Computed values

hydroxylated α-Al2O3(1-102), with 4.1 terminal OH and 4.1 bridging OH per nm², after adsorbing 1.6 HCl per nm², removal of one surface atom as H2O(g), cell area 1.22 nm²
functional: HSE06//r²SCAN+rVV10
remark: not checked against measurements; an upper bound; the starting surface has a lower form
removal energy (at the easiest site found, with any ligands taken from the surface): 1.56 eV

c-Si, Pt_Si-Fᵢ complex, lowest formation energy configuration for each q
functional: DFT-HSE06
transition level above valence band (+1/0): 0.69 eV
pressure coefficient of the transition level's height above the valence band (+1/0): 26 meV/GPa
pressure coefficient of the transition level's depth below the conduction band (+1/0): -44 meV/GPa

amorphous GeSe, one N2 molecule, at one cell's bottleneck, in a ring of 8 Ge and 5 Se atoms, centred 2.01 Å from the nearest atom of the undisturbed glass, closest contact N to Se 2.78 Å, at the transition state
functional: r²SCAN+rVV10
remark: a learned potential made the glass; the barrier is only a lower bound for its path; a lower path may be missing; the top is approximate, as no saddle converged
harmonic wavenumber of the guest with the glass held still (highest mode): 2390 cm-1
harmonic wavenumber of the guest with the glass held still (2nd highest mode): 230 cm-1
harmonic wavenumber of the guest with the glass held still (3rd highest mode): 210 cm-1
harmonic wavenumber of the guest with the glass held still (4th highest mode): 170 cm-1
harmonic wavenumber of the guest with the glass held still (5th highest mode): 160 cm-1

SiO₂(101) (α-cristobalite, 4.9 single silanols/nm²), reaction Mg-O-H* + LaCp3 → Mg-O-La(C5H5)2* + CpH (next cycle's ligand exchange; following O-H* + MgCp2 → O-Mg(C5H5)* + CpH and then O-Mg(C5H5)* + H2O → O-Mg(OH)* + CpH; the grafted Mg is bonded to two O and one OH of the surface), simulation cell of area 1.63 nm²
functional: r²SCAN+rVV10
remark: the reference surface relaxed to a lower form; the starting fragment isn't quite the equation's
highest occupied level of the slab (after the step, with any gaseous product gone, relative to vacuum): -5.53 eV
lowest unoccupied level of the slab (after the step, with any gaseous product gone, relative to vacuum): -1.63 eV
change in the cell's outward dipole (after the step, with any gaseous product gone, from the surface before the step): -0.14 e Å

OSG (SiCOH) with one methyl group per three Si atoms (modeled as Si₃₀C₁₀O₅₅H₃₀), reaction Si-O + H2S → Si-SH + H-O of one molecule with one Si-O bond, one site selected for low final-state energy, d(Si–O) = 1.63 Å, ∠Si–O–Si = 151°, attacked Si with 3 O and 1 C neighbors, leaving O with 2 Si
functional: rev-vdW-DF2 on r²SCAN+rVV10 geometries
remark: not checked against measurements; the glass is a bond-switching model
energy of the molecule beside the bond before it reacts (relative to the free gas and the empty glass): 0.09 eV

solid Cr(py)(CO)3, molecular solid, P21/c, 4 f.u. per primitive cell
functional: rev-vdW-DF2
remark: this method missed its lab check on differences between like compounds; probably too high, as the crystal has no thermal expansion or disorder
sublimation entropy at 298 K and 1 bar: 209 J/(mol K)

free-standing (010) slab of polar orthorhombic (Pca21) Hf₀.₅Zr₀.₅O₂ with 8 cation layers, P ∥ c, alternating Hf/Zr planes, 2 H₂O(ads)/27 Å² on each face
functional: HSE06 on r²SCAN+rVV10 geometries
remark: not checked against measurements
energy relative to the bulk monoclinic (P21/c) phase and free H2O at 0 K: 53.1 meV per cation

monoclinic HfO₂, La_Hf-V_O complex, lowest formation energy configuration for each q
functional: DFT-HSE06
remark: not checked against measurements
transition level above valence band (+1/0): 3.95 eV
pressure coefficient of the transition level's height above the valence band (+1/0): -3 meV/GPa
pressure coefficient of the transition level's depth below the conduction band (+1/0): 3 meV/GPa

zinc-doped Hf₀.₅Zr₀.₅O₂, antipolar orthorhombic phase (Pbca), 3.12% of cation sites doped, 1.56% of oxygen sites vacant as compensation, epitaxial constraint: polar phase (111), biaxial strain -2%, orientation of lowest energy for this phase, 1 SQS, Zr₁₆Hf₁₅ZnO₆₃
functional: r²SCAN+rVV10
remark: not checked against measurements
calculated band gap (counting any defect levels): 4.17 eV

tetragonal O4 Sn1 Zn2 [P4₁22, tetragonal], Ni_Sn defect
functional: DFT-HSE06
remark: less sure for a partly filled d or f shell; the carriers may be the host's own; a charge may not be stable; the host's gap may be too narrow; this method missed its lab check
transition level above valence band (+2/0): 0.54 eV
transition level below conduction band (+2/0): 2.77 eV

orthorhombic Ir1 Si1 [Pnma, orthorhombic], Re diffusion by exchange with a vacancy, replacing iridium, paired with an iridium vacancy, b the shortest and c the longest axis
functional: DFT-r2SCAN
remark: not checked against measurements
solute-vacancy binding energy (positive if they attract): 0.08 eV

In-Ga-Zn oxide (amorphous, 5:1:6 metal atomic ratio), In atom (with a share of the trapped electrons; neighbours O at 2.09, 2.25 and 2.32 Å; H at 2.21 Å; nearest metal In at 2.88 Å; 1.92 Å from the defect) at an O vacancy with one H 2.5 Å away (charge -1; as H on metal; the missing O was bonded to 3 In; the metals nearest to the vacant site are In at 1.9 Å, In at 2.2 Å, In at 2.4 Å, In at 2.5 Å and Ga at 3.6 Å)
functional: DFT-r2SCAN
remark: not checked against measurements; a learned potential made the glass; it may ionize in a larger cell; metals trap two of the electrons, and in HSE06 such forms are almost never as stable as charge +1; includes a lasting rearrangement of the glass; without the cell's charged background, about 0.2 eV higher per unit of positive charge; with the core hole its sign may differ
initial-state In 1s binding-energy shift (relative to its element's mean in the defect-free film): 0.59 eV
initial-state In 1s binding-energy shift (relative to the same atom without the defect): 0.68 eV

aqueous reaction of H₃PO₄ with the In-silicate model cluster [In(OH)₃-OSi(OH)₃]⁻ to break the In-O bond, 3 additional explicit water molecules, 1 M etchant, pathway in which the metal first binds the incoming group
functional: LC-ωPBE-D3(BJ)/SMD//B3LYP-D4
remark: this method missed its lab check; includes the metal's uptake of water; the metal may hold too few waters; forms with a further bridge, which can be much lower, were left out
Gibbs energy of the first transition state relative to the separated reactants (In-O forms and In-O breaks, 25 °C): -35.0 kJ/mol
Gibbs energy of the product complex relative to the separated reactants (25 °C): -59.3 kJ/mol

In₂O₃ in the amorphous state, O atom (bonded to 3 In; to 4 In without the defect; 3.70 Å from the defect) at interstitial H (charge -1; as a hydroxyl; nearest metals In at 2.5 Å, In at 2.6 Å, In at 2.7 Å, In at 2.9 Å and In at 3.0 Å)
functional: LAK on r²SCAN geometries
remark: such values missed their lab check; a learned potential made the glass; it may ionize in a larger cell; metals trap two of the electrons, and in HSE06 such forms are almost never as stable as charge +1; the sign means little, as η is near 1
quadrupole coupling C_Q of ¹⁷O: 3.08 MHz

amorphous In-Ga-Zn oxide (In:Ga:Zn = 3:2:1), In atom (with a share of the trapped electrons; neighbours O at 2.19, 2.20, 2.25, 2.33 and 2.50 Å; nearest metal In at 2.95 Å; 2.49 Å from the defect) at an O vacancy holding one H (charge -1; as H on metal; the missing O was bonded to 1 In, 1 Ga and 1 Zn; nearest metals In at 1.9 Å, Ga at 2.0 Å, Zn at 2.4 Å, In at 2.5 Å and Ga at 3.0 Å)
functional: r²SCAN ΔSCF
remark: not checked against measurements; a learned potential made the glass; it may ionize in a larger cell; metals trap two of the electrons, and in HSE06 such forms are almost never as stable as charge +1; includes a lasting rearrangement of the glass; without the cell's charged background, about 0.2 eV higher per unit of positive charge
core-level In 3d binding-energy shift (relative to its element's mean in the defect-free film): -0.23 eV

In-Ga-Zn oxide (amorphous, 2:1:2 metal atomic ratio), O atom (bonded to 3 In and 1 Ga; 3.77 Å from the defect) at interstitial H (charge -1; as a hydroxyl; nearest metals Ga at 2.3 Å, Ga at 2.5 Å, Ga at 2.6 Å, Zn at 2.6 Å and In at 2.6 Å)
functional: DFT-r2SCAN
remark: such values missed their lab check; a learned potential made the glass; metals trap two of the electrons, and in HSE06 such forms are almost never as stable as charge +1; includes a lasting rearrangement of the glass
quadrupole coupling C_Q of ¹⁷O: 2.59 MHz
field-gradient asymmetry η: 0.38

diamond (C), Al_C-Mg_C complex, charge +1, spin 1, about C3v symmetry, nucleus: Al with 9 C at 1.78 to 2.11 Å and 1 Mg at 2.12 Å, part of the defect, 3.63 Å from the atom with the most spin
functional: r²SCAN on HSE06 geometries
quadrupole coupling eQVzz/h of ²⁷Al: 10.4 MHz
net spin on the atom (in its Voronoi cell): 0.002 electrons

amorphous InGaO_x (In/Ga = 1/1), In atom (bonded to 5 O and 1 H; to 6 O without the defect; 1.97 Å from the defect) at an O vacancy holding one H (charge -1; as H on metal; the missing O was bonded to 4 In; nearest metals In at 2.0 Å, In at 2.1 Å, In at 2.3 Å, In at 2.4 Å and In at 3.8 Å)
functional: DFT-r2SCAN
remark: not checked against measurements; a learned potential made the glass; it may ionize in a larger cell; metals trap two of the electrons, and in HSE06 such forms are almost never as stable as charge +1; without the cell's charged background, about 0.2 eV higher per unit of positive charge; with the core hole its sign may differ
initial-state In 1s binding-energy shift (relative to its element's mean in the defect-free film): 0.02 eV
initial-state In 1s binding-energy shift (relative to the same atom without the defect): 0.33 eV

the gas-phase abstraction CoCl2 + SiCl3 → CoCl + SiCl4
functional: transition-state theory with Eckart tunneling on ωB97M-V//ωB97X-D3(BJ)
remark: not checked against measurements; in ωB97M-V at 300 °C it's limited by collisions, so only an upper bound; overstated, as the saddle lies below the reactants
log10 of the reaction probability per collision (100 °C, high-pressure limit): 0.0
log10 of the reaction probability per collision (200 °C, high-pressure limit): 0.0
log10 of the reaction probability per collision (300 °C, high-pressure limit): 0.0
log10 of the reaction probability per collision (400 °C, high-pressure limit): 0.0

tetragonal Mo2 N1 [I4₁/amd, tetragonal], Cr_Mo defect
functional: DFT-r2SCAN
Bader charge of Cr: 0.94 e
magnetic moment of Cr: 2.60 μB
relaxation volume: -0.5 Å³
shortest Cr-N distance: 1.99 Å

otherwise clean (110)-oriented AlAs surface, reaction AsH2C(CH3)3(g) + Cl* → AsHC(CH3)3* + HCl(g) (exchange with a surface group; the molecule's H atom bonds to the surface group's Cl atom, and the rest of the molecule stays on the surface) at a surface Al atom, next to an H-covered As atom, in-plane cell area 1.36 nm²
functional: RPBE//r²SCAN+rVV10
remark: not checked against measurements
adsorption energy before reaction (negative if bound): -0.31 eV
reaction energy (from the separated reactants to the separated products): 1.55 eV

RuO₄ on clean Al(111), molecular adsorption, coverage 0.91 nm⁻²
functional: rev-vdW-DF2
remark: at best metastable, as a reacted form is lower in r2SCAN+rVV10
shortest bond from adsorbate O to surface Al: 1.75 Å

vertically stacked bilayer of HfSSe over HfS₂ (HfSSe ordered S-Hf-Se from below) at the midway point between AbC AcB and AbC BaC stacking, stacking sequence read from the bottom up, capital letters denote anions, lattice-matched by strain
functional: rev-vdW-DF2
remark: not checked against measurements; sensitive to the choice of valence shells
energy relative to AbC AcB stacking: 11.14 meV per unit cell
interlayer spacing between the facing atomic planes: 3.104 Å

amorphous Si3N4 with 4.3 F and 4.3 NH per nm², band of the Si-F stretch of F bonded to Si (the higher in wavenumber of 2 such; one mode per cell), simulation cell of 1.2 nm²
functional: DFT-PBEsol
remark: one small patch, and a learned potential made the glass
mean length of the stretching bonds: 1.596 Å